Calculated properties

Within GGA-PBEsol, La6N2O2Se3S [Cm] is found to have a me* of 0.87 m₀.

Within r²SCAN, Ag2PbSe2 [P-3m1] is found to have a me* of 0.15 m₀.

Fr3TeSe [P-6] was studied in GGA-PBEsol (remark: doubtful), where its me* equals 0.40 m₀.

Within r²SCAN, Li3SiF7 [Cm] is found to have a me* of 0.72 m₀.

Li3BiS4 [I-42m] was studied in r²SCAN, where its me* equals 0.77 m₀.

Within GGA-PBEsol, NaKCsSb [P-3m1] is found to have a me* of 0.14 m₀.

Within r²SCAN, ordered Mg0.75Cd0.25O [Imm2] is found to have a me* of 0.32 m₀.

MgCsRbBr4 [I4mm] was studied in vdW-DF2, where its me* equals 0.34 m₀.